Calculated properties

When the formation of Sc(SiBrF<sub>2</sub>)Br<sub>2</sub> from ScBr<sub>3</sub> and SiF<sub>2</sub> via gas-phase insertion is calculated with ωB97M-V on a saddle from the learned potential OrbMol-v2 (remark: not checked against measurements; DFT didn't confirm this saddle), the transition-state electronic energy relative to the separated reactants (singlet path, step 2 of 2) is -87.3 kJ/mol. When the reaction O(surface) + F2(g) → 2 F(surface) + 1/2 O2(g) on reconstructed fluorinated wurtzite ZnO(10-10) surface bearing F, after replacement of 2.2 O atoms per nm² with 2 F each (periodic surface cell, 1.34 nm² in area) is calculated with HSE06//r²SCAN+rVV10 (remark: not checked against measurements; a rebuilt layer, which a real surface needn't reach), the mean reaction energy (from zero up to this coverage) is -3.73 eV. We ran r²SCAN+rVV10 on the reaction O-H* + Sn(NMe2)4 → O-Sn(NMe2)3* + HNMe2 (first ligand exchange) on anatase TiO<sub>2</sub>(001) surface hydroxylated with 4.7 singly coordinated (terminal) OH per nm² (slab model with a 1.28 nm² lateral cell) (remark: not checked against measurements; other bonds change too) and found that its reaction energy (from the separated reactants to the separated products) is -1.76 eV, its reaction energy (from the separated reactants to the adsorbed products, before desorption) is -2.27 eV and its desorption energy of the gaseous product is 0.52 eV. When Ge interstitial in a-ZrO<sub>2</sub> (lowest-energy site per supercell, averaged over supercells) is calculated with DD-PBE0 on r²SCAN geometries (remark: not checked against measurements; a learned potential made the glass; charge or spin leaves the guest in some cells), the transition level above valence band (+2/0) is 4.16 eV. We ran HSE06 ΔSCF on r²SCAN+rVV10 geometries on a surface Hf atom (bonded to 5 O, and to O of the adsorbate; 0.8 Å below the adsorbate-free surface's top heavy atom; one of 2 alike) beside intact adsorbed O3 on pristine (001) facet of m-HfO<sub>2</sub> (adsorbed at a surface density of 0.95 × 10¹⁴ per cm²) (remark: its lab check passed, but had no case like this; the surface is metastable, as it has a lower form; its calibration, in a metal, may not carry over; at best metastable, as a reacted form is lower; a bond of the surface opens; less sure for a transition metal in a compound) and found that its core-level Hf 4f7/2 binding energy (from the vacuum level of the adsorbate-free surface, calibrated to one measured line) is 22.13 eV. When a polar o-phase (Pca21) Hf<sub>0.5</sub>Zr<sub>0.5</sub>O<sub>2</sub> (111) layer between two grounded Rh (111) contacts (6 cation planes thick, ordered alloy, fcc Rh strained to fit the film, abrupt single-domain model, polarization counted from cubic fluorite, with 1 O added for each outermost cation at its top interface, at the top electrode) is calculated with spin-polarized r²SCAN+rVV10 on geometries relaxed without spin (remark: the same calculation in r2SCAN+rVV10 missed its lab check; includes any change in the interface's bonding), the change in the electron barrier on polarization switching (pointing away from the electrode minus toward it) is -0.13 eV. We ran harmonic transition-state theory on r²SCAN+rVV10//rev-vdW-DF2 on the reaction Ir(acac)(CO)2* + O* → Ir(CO)2* + CH3C(O)2CHC(CH3)O* on Ir(100) (acac: acetylacetonate) (remark: the same calculation in rev-vdW-DF2 missed its lab check on barriers; only an estimate, as no saddle converged) and found that its log10 of the forward rate constant in s⁻¹ (200 °C, per site at unit coverages) is 3.9, its log10 of the forward rate constant in s⁻¹ (300 °C, per site at unit coverages) is 5.7, its log10 of the forward rate constant in s⁻¹ (400 °C, per site at unit coverages) is 6.9 and its log10 of the backward rate constant in s⁻¹ (300 °C, per site at unit coverages) is 4.0. We ran PBEsol ΔSCF on r²SCAN+rVV10 geometries on an N atom (bonded to 2 C and Hf, and to Si of the surface) of intact adsorbed Hf(NMe2)4 on dimerized (100) face of Si<sub>0.5</sub>Ge<sub>0.5</sub>, each dimer carrying OH on its silicon atom and H on its germanium atom, with the OH groups zigzagging from side to side along the row (adsorbed at a surface density of 0.82 × 10¹⁴ per cm²) (remark: not checked against measurements; one random arrangement of the alloy; at best metastable, as a reacted form is lower) and found that its core-level N 1s binding-energy shift (relative to N bonded to 2 C and Hf in gaseous Hf(NMe2)4) is 0.44 eV. When the reaction Ru(chd)* → Ru* + chd* on Al/Ru-terminated RuAl(110) (chd: 1,3-cyclohexadiene) is calculated with harmonic transition-state theory on optB88-vdW//rev-vdW-DF2 (remark: the same calculation in rev-vdW-DF2 missed its lab check on barriers), the log10 of the forward rate constant in s⁻¹ (200 °C) is 3.2, the log10 of the forward rate constant in s⁻¹ (300 °C) is 4.7, the log10 of the forward rate constant in s⁻¹ (400 °C) is 5.8 and the log10 of the backward rate constant in s⁻¹ (300 °C, per site at unit coverages) is 7.8. We ran ωB97M-V//ωB97X-D3(BJ) on gas-phase dissociative attachment (e + Cr(OAc)<sub>3</sub> → OAc⁻ + Cr(OAc)<sub>2</sub>) (remark: not checked against measurements) and found that its thermochemical threshold energy at 0 K is 0.39 eV. When CH<sub>2</sub>NH<sub>2</sub>* → CH<sub>2</sub>* + NH<sub>2</sub>* on Pt(111) is calculated with harmonic transition-state theory on RPBE//rev-vdW-DF2, the log10 of the forward rate constant in s⁻¹ (200 °C) is -4.0, the log10 of the forward rate constant in s⁻¹ (300 °C) is -0.7, the log10 of the forward rate constant in s⁻¹ (400 °C) is 1.6 and the log10 of the backward rate constant in s⁻¹ (300 °C, per site at unit coverages) is 4.3. We ran LAK on r²SCAN geometries on an H atom (neighbours Ga at 1.62 Å (which has 3 O), Zn at 1.79 Å (3 O); nearest O at 2.56 and 2.64 Å) at an O vacancy with one H 2.2 Å away (charge -1; as H on metal; the missing O was bonded to 2 Ga and 1 Zn; the metals nearest to the vacant site are Ga at 1.6 Å, Ga at 1.7 Å, Zn at 2.4 Å, Ga at 3.0 Å and Ga at 3.1 Å) in gallium zinc oxide (amorphous, 5 Ga per 1 Zn) (remark: such values missed their lab check, which had only other elements; a learned potential made the glass; metals trap two of the electrons) and found that its quadrupole coupling C_Q of ²H is 0.086 MHz and its field-gradient asymmetry η is 0.10. We ran r²SCAN on an O atom (bonded to 1 In and 2 Ga; 3.94 Å from the defect) at interstitial H (charge -1; as H on metal; nearest metals In at 1.9 Å, In at 2.1 Å, Ga at 2.8 Å, In at 3.0 Å and Ga at 3.0 Å) in amorphous In-Ga-Zn oxide (In:Ga:Zn = 1:4:1) (remark: not checked against measurements; a learned potential made the glass; usually not the lowest form at this charge; without the cell's charged background, about 0.2 eV higher per unit of positive charge; with the core hole its sign may differ) and found that its initial-state O 1s binding-energy shift (relative to its element's mean in the defect-free film) is 0.25 eV and its initial-state O 1s binding-energy shift (relative to the same atom without the defect) is -0.20 eV. When a surface Cu atom (bonded to 9 Cu, and to Sc of the adsorbate; level with the adsorbate-free surface's top heavy atom) beside intact adsorbed ScCp3 on adsorbate-free Cu(111) (adsorbed at a surface density of 1.14 × 10¹⁴ per cm²) is calculated with r²SCAN ΔSCF on r²SCAN+rVV10 geometries (remark: its lab check passed, but had no case like this; partly dissociated, with a bond stretched by over 18%), the core-level Cu 2p3/2 binding energy (from the Fermi level, calibrated to one measured line) is 932.64 eV, the core-level Cu 2p3/2 binding-energy shift (relative to the substrate's own line) is -0.16 eV, the initial-state part of the Cu 2p3/2 shift (relative to the substrate's own line) is -0.18 eV and the final-state (screening) part of the Cu 2p3/2 shift (relative to the substrate's own line) is 0.02 eV. We ran TASK on r²SCAN geometries on W_Zn-doped Zn<sub>2</sub>SnO<sub>4</sub> (P<sub>4122</sub>) at 6.25% site fraction, 1.5×10²¹ W/cm³ (periodic neutral impurity centers of point group 2, first coordination shell of 6 O, pristine r2SCAN lattice vectors, non-SOC calculation) (remark: not checked against measurements) and found that its calculated mean energy of the majority-spin W d level in the gap (above the valence band edge) is 2.72 eV, its calculated bottom of the majority-spin W d level in the gap (above the valence band edge) is 2.49 eV, its calculated top of the majority-spin W d level in the gap (above the valence band edge) is 2.87 eV, its filling of the majority-spin W d level in the gap is 100 % and its share on W of the majority-spin W d level in the gap is 78 %. When the reaction between HF and Al(OH)<sub>2</sub>(NHAlF(OH)(H<sub>2</sub>O))(H<sub>2</sub>O) in water yielding Al(OH)<sub>2</sub>(NH<sub>2</sub>)(H<sub>2</sub>O) and AlF<sub>2</sub>(OH)(H<sub>2</sub>O) (in pure water, 1 M undissociated molecules, continuum solvation only) is calculated with ωB97M-V/SMD//B3LYP-D4 (remark: checked against only a few measurements; the continuum hydrates HF too weakly), the Gibbs energy of reaction at 25 °C is -88.9 kJ/mol and the electronic energy of reaction is -75.1 kJ/mol. When substitutional Nb on the Ge site in Ge<sub>4</sub>Se<sub>3</sub>S in P-1, No. 2 (ordered alloy, Wyckoff position 2i, coordination 1 S + 2 Se, d<sub>avg</sub> = 2.53 Å, Δμ = 0 relative to the pure elements) is calculated with HSE (remark: a hybrid suits this metal reservoir poorly; not checked against measurements), the formation energy with Fermi level in mid gap is -0.25 eV, the most stable charge with Fermi level in mid gap is 0.00 e, the formation energy with Fermi level at valence band top (charge +2) is -0.88 eV, the formation energy with Fermi level at valence band top (charge +1) is -0.83 eV, the formation energy with Fermi level at valence band top (charge 0) is -0.25 eV and the formation energy with Fermi level at valence band top (charge -1) is 1.01 eV. We ran r²SCAN on hafnium nitride in Fm-3m, No. 225 (under (111)[11-2] shear, all other stress components relaxed) and found that its lowest phonon frequency (over a small supercell's wavevectors without the translations, negative if imaginary, at 21% shear strain) is 1.51 THz and its lowest phonon frequency (over a small supercell's wavevectors without the translations, negative if imaginary, at 24.5% shear strain) is 0.29 THz. We ran HSE on substitutional La on the Hf site in hafnon (hafnium silicate) (charge 0, spin 1/2, about C1 symmetry, nucleus: Si with 4 O at 1.59 to 1.65 Å, 1.65 Å from the atom with the most spin) (remark: the defect's images may have set the spin's place; the isotropic part lacks core polarization) and found that its isotropic ²⁹Si hyperfine coupling a is 25.1 MHz and its axial ²⁹Si hyperfine coupling b (A∥ = a + 2b) is -0.93 MHz. When the etch step (*N)2TiF2 + HF(g) + H2O(g) → (*N)TiF3 + *NH + H2O(g) (HF breaking the Ti-N back bond, with H2O as the proton's relay; once the site has reacted with 1 HF; Ti in place of the reacting Si atom; the site also has a dative bond to *NH2) on β-Si3N4(0001) with 6.0 NH2 and 6.0 NH per nm² (1.50 nm² cell) is calculated with RPBE//r²SCAN+rVV10 (remark: not checked against measurements; other bonds change too), the reaction energy (from the separated reactants to the separated products, at the best site found) is -1.40 eV. We ran r²SCAN on interstitial H (charge +1) in amorphous oxide with a metal composition of In:Ga:Zn = 10:1:1 (remark: not checked against measurements; a learned potential made the glass; without the cell's charged background, about 0.2 eV higher per unit of positive charge; with the core hole its sign may differ; some sites aren't minima in HSE06; some sites include a lasting rearrangement of the glass) and found that its initial-state O 1s binding-energy shift (averaged over the O other than a hydroxyl's within 4 Å of the defect, relative to the same atoms without it, mean over 28 sites) is 0.07 eV, its initial-state O 1s binding-energy shift (averaged over the O other than a hydroxyl's within 4 Å of the defect, relative to the same atoms without it, lowest of 28 sites) is -0.12 eV and its initial-state O 1s binding-energy shift (averaged over the O other than a hydroxyl's within 4 Å of the defect, relative to the same atoms without it, highest of 28 sites) is 0.19 eV. We ran r²SCAN with half a core hole on an O atom (neighbours Zn at 1.94 Å (which has 4 O), Zn at 1.95 Å (5 O), Zn at 1.96 Å (4 O), Zn at 2.02 Å (4 O)) in amorphous oxide with a metal composition of In:Ga:Zn = 2:1:2 (melt-quench model no. 5, without defects, 1 eV smearing, energy calibration from the experimental ZnO peak position) (remark: not checked against measurements; a learned potential made the glass) and found that its peak cross-section of the O K-edge absorption (1st of 3 peaks) is 1.43 Mb, its peak cross-section of the O K-edge absorption (2nd of 3 peaks) is 1.14 Mb and its peak cross-section of the O K-edge absorption (3rd of 3 peaks) is 0.52 Mb. When a Ga atom (bonded to 4 O; 2.45 Å from the defect) at an O vacancy holding one H (charge -1; as H on metal; the missing O was bonded to 2 In and 1 Ga; nearest metals In at 1.9 Å, Ga at 1.9 Å, In at 2.4 Å, Zn at 2.6 Å and Zn at 3.3 Å) in amorphous oxide with a metal composition of In:Ga:Zn = 2:1:3 is calculated with LAK on r²SCAN geometries (remark: such values missed their lab check; a learned potential made the glass; it may ionize in a larger cell; metals trap two of the electrons, and in HSE06 such forms are almost never as stable as charge +1), the quadrupole coupling C_Q of ⁷¹Ga is 14.4 MHz. We ran RPBE//rev-vdW-DF2 on SiH<sub>2</sub>I<sub>2</sub> on the Si-terminated (111) facet of TiSi<sub>2</sub> (C54 structure) after preadsorption of 10.3 CH<sub>3</sub> per nm² (slab area 1.36 × 10⁻¹⁴ cm² per cell) (remark: the same calculation in rev-vdW-DF2 missed its lab check on clean surfaces; the surface itself rearranges; the layer rearranges into a lower form than its reference; the layer has a lower arrangement that the search missed; may include a further rebuilding of the surface) and found that its adsorption energy (negative if bound) is 0.24 eV.